Task: estimate the hybrid DFT (HSE06) result for Mo-site Cr paired with a neighbouring Te vacancy in free-standing ML 2H-MoTe₂ (remark: such values missed their lab check).
Answer: (1+/0) CTL above the VBM 0.24 eV, (1+/0) CTL below the CBM 1.33 eV, ε(+1/0) vs. vacuum -4.97 eV, (0/1-) CTL above the VBM 0.98 eV, (0/1-) CTL below the CBM 0.59 eV and ε(0/-1) vs. vacuum -4.23 eV

Task: estimate the DD-r2SCAN result for Mn substituting for La in hexagonal La₂O₃ [P3̄m1] (total magnetic moment 3 μB for q = +1 and 4 μB for q = 0, metastable configuration at q = 0) (remark: one charge is never the lowest (negative U)).
Answer: (1+/0) CTL above the VBM 1.99 eV and (1+/0) CTL below the CBM 4.04 eV

Task: estimate the r2SCAN with HSE06 band edges result for K substituting for Zr in tetragonal ZrO₂ (remark: the host's gap may be too narrow; the carriers probably lie mostly on the host's atoms).
Answer: (1-/3-) CTL above the VBM 1.71 eV and (1-/3-) CTL below the CBM 4.00 eV

Task: estimate the r2SCAN with HSE06 band edges result for C substituting for F in rhombohedral AlF₃ (remark: an unsure finite-size correction; the host's gap may be too narrow).
Answer: (3+/2+) CTL above the VBM 2.99 eV, (3+/2+) CTL below the CBM 7.52 eV, (2+/1+) CTL above the VBM 3.61 eV and (2+/1+) CTL below the CBM 6.90 eV